{"formula": "LaNi4Zn2", "sg": "I4/mmm", "case": "neutral La vacancy, 28-atom cell", "xc": "PBEsol", "DOS near E_F (about ±0.4 eV) [states/eV per atom]": 1.027}
{"formula": "ε-Fe2N-type ditungsten carbide", "xc": "r2SCAN", "DOS near E_F (about ±0.4 eV) [states/eV per atom]": 0.530}
{"formula": "paramontroseite vanadium dioxide", "xc": "TM", "DOS near E_F (about ±0.4 eV) [states/eV per atom]": 0.448, "near-E_F spin polarization [%]": 98.06, "maximum site-projected spin moment [Bohr magnetons]": 1.034}
{"formula": "NiCo₂S₄ (nickel cobalt sulfide)", "sg": "I4₁/amd", "case": "Ni-site Fe (Fe_Ni), 1-in-4 replacement", "xc": "r²SCAN+rVV10", "DOS near E_F (about ±0.4 eV) [states/eV per atom]": 0.567}
{"formula": "Y₂Sc₂Ag₃Hg₅", "sg": "P1", "xc": "GAM", "DOS near E_F (about ±0.4 eV) [states/eV per atom]": 0.645}
{"formula": "Nb₃MoAs₆", "sg": "Cm", "xc": "PBEsol", "DOS near E_F (about ±0.4 eV) [states/eV per atom]": 0.415, "mixing enthalpy with respect to C2/m Mo₂As₃ and C2/m Nb₂As₃ [meV atom⁻¹]": -11.94}
{"formula": "hexagonal pentatitanium trisilicide", "case": "Si-site C (C_Si), dopant: C, 8.33%", "xc": "HSE06", "DOS near E_F (about ±0.4 eV) [states/eV per atom]": 0.426}
{"formula": "Hf₂Pd", "sg": "Fd3̄m", "xc": "r²SCAN+SOC", "DOS near E_F (about ±0.4 eV) [states/eV per atom]": 0.870}
{"formula": "NbCrPt₆", "sg": "P4/mmm", "case": "Cr-site Fe (Fe_Cr), 1-in-4 replacement", "xc": "r2SCAN", "DOS near E_F (about ±0.4 eV) [states/eV per atom]": 0.664, "near-E_F spin polarization [%]": 22.42, "total spin moment m_s of the cell [Bohr magnetons]": 16.18, "maximum site-projected spin moment [Bohr magnetons]": 3.647}
{"formula": "Ta₄Nb₂VC₇", "sg": "R3m", "case": "C-site Si (Si_C) (site 6 of 7), dopant: Si, 4.76%", "xc": "HSE06", "DOS near E_F (about ±0.4 eV) [states/eV per atom]": 0.290}
{"formula": "Nb2MoRu9", "sg": "P4/mmm", "xc": "BEEF-vdW", "DOS near E_F (about ±0.4 eV) [states/eV per atom]": 1.087}
{"formula": "Ag₅ZnSb", "sg": "P4/mmm", "xc": "PBEsol", "DOS near E_F (about ±0.4 eV) [states/eV per atom]": 0.350, "G_Hill [GPa]": 22.93, "E_Hill [GPa]": 63.59, "C11 [GPa]": 104.8, "C12 [GPa]": 81.37, "C13 [GPa]": 89.80}